DFT results

ωB97M-V//ωB97X-D3(BJ) gives gaseous SiH2FI (name: fluoroiodosilane) (remark: not checked against measurements) an electron affinity (adiabatic) of 0.42 eV and an anion VDE of 2.36 eV. ωB97M-V//ωB97X-D3(BJ) gives gaseous SiPhCl (name: chloro(phenyl)silicon) (remark: not checked against measurements) an electron affinity (adiabatic) of 1.09 eV. B2GP-PLYP-D3(BJ)//ωB97X-D3(BJ) gives gaseous Zr(OtBu)4 (name: tetrakis(tert-butoxo)zirconium) (remark: not checked against measurements; the ion is at best metastable) an electron affinity (adiabatic) of -0.56 eV and an anion VDE of 1.16 eV. B2GP-PLYP-D3(BJ)//ωB97X-D3(BJ) predicts that gaseous TeCl (name: tellurium monochloride) has an electron affinity (adiabatic) of 2.27 eV. ωB97M-V//ωB97X-D3(BJ) predicts that gaseous Mg(NHtBu) (name: (tert-butylamido)magnesium) (remark: not checked against measurements) has an electron affinity (adiabatic) of 1.15 eV. ωB97M-V//ωB97X-D3(BJ) gives gaseous AsH2I (name: iodoarsine) (remark: not checked against measurements) an electron affinity (adiabatic) of 1.32 eV. B2GP-PLYP-D3(BJ)//ωB97X-D3(BJ) predicts that gaseous MoF2(NH2) (name: amidodifluoromolybdenum) (remark: not checked against measurements; a ground state's spin is unsure; spin-contaminated) has an electron affinity (adiabatic) of 0.75 eV and an anion VDE of 0.77 eV. B2GP-PLYP-D3(BJ)//ωB97X-D3(BJ) predicts that gaseous ZrCl(OMe)3 (name: chlorotrimethoxozirconium) (remark: not checked against measurements; the ion is at best metastable; a dipole-bound anion wouldn't show in this basis) has an electron affinity (adiabatic) of -0.13 eV. PBE0-D3(BJ)//ωB97X-D3(BJ) gives gaseous C3F6 (name: hexafluoropropene) (remark: this method's mean absolute error is over its lab check's limit) an electron affinity (adiabatic) of 0.30 eV. PBE0-D3(BJ)//ωB97X-D3(BJ) gives gaseous Ru(cod) (name: (1,5-cyclooctadiene)ruthenium) (remark: not checked against measurements; more diffuse functions might bind the anion more) an electron affinity (adiabatic) of 0.14 eV and an anion VDE of 0.13 eV. CCSD(T)//ωB97X-D3(BJ) gives gaseous Ru(OMe) (name: methoxoruthenium) (remark: not checked against measurements; a ground state's spin is unsure) an electron affinity (adiabatic) of 1.18 eV and an anion VDE of 1.31 eV. ωB97M-V//ωB97X-D3(BJ) predicts that gaseous InF3(CO) (name: carbonyltrifluoroindium) (remark: not checked against measurements; the ion is at best metastable) has an electron affinity (adiabatic) of 1.95 eV and an anion VDE of 3.15 eV.